At the r2SCAN level, the (101) surface of TiNiGe (space group Pnma) (no spin) shows a surface energy per unit area of 2.06 J/m2. According to HSE06, AgAu2Sc6Ga3O15 (space group P-6m2, hexagonal) has a calculated band-gap energy of 2.68 eV. According to HSE06, MgSc2O4 (space group Fd-3m, cubic) has a calculated lowest direct bandgap of 5.75 eV, a volumetric mass density of 3.54 g cm⁻³ and an E_hull (compound itself excluded from the hull) of 38 meV atom⁻¹. At the r²SCAN+rVV10 level, TeSe2 (space group C2, monoclinic) shows a volumetric mass density of 5.48 g cm⁻³, an E_hull (compound itself excluded from the hull) of -5 meV atom⁻¹ and an E_coh of 2.65 eV per atom.